First-principles data

r2SCAN+rVV10 gives initially clean amorphous InGaZnO₄ after adsorption of 6.0 HF/nm² (1.16 nm² slab cell) (remark: a rebuilt layer, which a real surface needn't reach; one patch of a glass that a learned potential made) a pre-modification mean Bader charge of surface In that becomes bonded to 1 added F of 1.93 e, an avg. Bader partial charge, surface In carrying 1 added F, after modification of 2.00 e, an average initial length of the In–O back bonds left unbroken by the modification, for surface In atoms that bond to 1 added F of 2.134 Å and a ⟨d(In–O)⟩ of the intact back bonds after modification for surface In bonded to 1 of the added F atoms of 2.139 Å.